Calculated properties

rutile germanium dioxide (space group #136), As-for-Ge substitution (As(Ge)) by r2SCAN -> (+1/−1) level relative to the valence band maximum 2.68 eV
Pt2Cu5 (space group C2/m), neutral Pt vacancy, Pt-rich by r2SCAN -> formation energy E_f 1.47 eV
GeAsTe3(0001) surface (space group #162), terminated by 3 Te, with Ge beneath, from the bulk band edges by HSE06 -> conduction band minimum below the vacuum level 4.26 eV
RbNiBr3 (space group P63/mmc), (21-30) surface, ending in half a plane of Ni over 2 Br, from the bulk band edges by r2SCAN+U+rVV10 -> conduction band minimum below the vacuum level 3.75 eV
MgSn2F6(011) surface (space group #14), F-terminated, with F and Sn beneath, from the bulk band edges by r2SCAN -> conduction band minimum below the vacuum level 1.92 eV
C10H14CdN4O4 (space group P-1), (001) surface, ending in H over H and H by r2SCAN+rVV10 -> isotropic surface stress f (tensile positive) 0.1 N/m
CsNa8B21O36 (space group #82), Be-for-B substitution (Be(B)), 2c position, (x, y, z) = (0, 0.5, 0.25) by HSE06 (remark: further charges may be stable) -> (0/−1) level relative to the valence band maximum 0.95 eV, (0/−1) level's depth below the conduction band minimum 5.61 eV
Zr0.05Mo0.95Se2 (space group #160), random alloy by r2SCAN+rVV10 -> V/N 20.7 A^3/atom
C14 Laves phase NbFe2 (space group P63/mmc), neutral Fe vacancy, site 2a at 0 0 0, Fe-rich by r2SCAN -> formation energy E_f 2.12 eV
Mg2CdZnO4 (space group I-42m), Li on Cd's site by r2SCAN with HSE06 band edges (remark: further charges may be stable) -> (0/−1) level relative to the valence band maximum 1.18 eV, (0/−1) level's depth below the conduction band minimum 1.81 eV
diamond-cubic carbon, N(i) diffusion, net charge 0, unpaired electrons: 1 by HSE06 -> migration energy barrier for 3D percolation 1.93 eV
Y3Ga5O12 (space group Ia-3d), Si on Ga's site, site 24d at 0.38 0 0.25, in the growth that favours it most by r2SCAN with HSE06 band edges -> midgap formation energy -1.23 eV
Ti3Pt4Bi2Sb2(001) surface (space group #121), terminated by half a layer of TiBi2, with 2 Pt beneath by r2SCAN -> γ_surf 1.46 J m-2
CuGa2(SeO3)4 (space group P21/c) by r2SCAN+rVV10 -> monolayer thickness between outermost atomic centers 5.48 Å, interlayer spacing in the crystal 7.57 Å, minimum interatomic separation between neighbouring layers 2.90 Å
wurtzite AlN (space group P63mc), Si on Al's site next to interstitial N by r2SCAN -> complex binding energy (> 0 is attractive) for Si(Al)^+1 + N(i)^+1 → (Si(Al)-N(i))^+2 -0.61 eV, complex binding energy (> 0 is attractive) for Si(Al)^+1 + N(i)^0 → (Si(Al)-N(i))^+1 0.28 eV, complex binding energy (> 0 is attractive) for Si(Al)^+1 + N(i)^-1 → (Si(Al)-N(i))^0 1.23 eV
InAlVF6 (space group P312), (0001) surface, ending in half a plane of In over 3 F by r2SCAN+U -> outward relaxation of surface In atoms relative to the slab center -0.43 Å
BeSiP2 (space group I-42d), Al on Be's site, in the growth that favours it most by r2SCAN with HSE06 band edges -> midgap formation energy 0.07 eV
Sr2CuO2I2 (space group I4/mmm) by r2SCAN+rVV10 -> electron affinity E_EA of the free-standing monolayer 5.90 eV, monolayer thickness between outermost atomic centers 6.78 Å, single-layer strain on separation from the parent crystal 0.0 %, interlayer spacing in the crystal 9.91 Å, minimum interatomic separation between neighbouring layers 4.25 Å
LaAl0.5Cu0.5O3 (space group #167), random alloy by r2SCAN -> average nearest-neighbor distance d(Cu–O) 1.96 Å, average nearest-neighbor distance d(Al–O) 1.91 Å
Ti4ZnGa3 (space group Fmmm), (102) surface, ending in Ti4ZnGa3 over Ti4ZnGa3 by r2SCAN -> isotropic surface stress f (tensile positive) 2.7 N/m
TlLuTe2 (space group R-3m), F on Te's site, in the growth that favours it most by r2SCAN+rVV10 with HSE06 band edges -> midgap formation energy 1.97 eV
CaRh0.5Sn0.5O3 (space group #62), random alloy by r2SCAN -> formation energy -2.17 eV/atom
Mg2RhPt(110) surface (space group #225), Mg2RhPt-terminated, with Mg2RhPt beneath by r2SCAN -> isotropic surface stress f (tensile positive) 1.4 N/m
copper germanium sulfide (space group #44), dilute As solute by r2SCAN (remark: it replaces S; with a chemical potential of -0.6 eV for the replaced atom) -> dissolution energy from the elemental solute 0.02 eV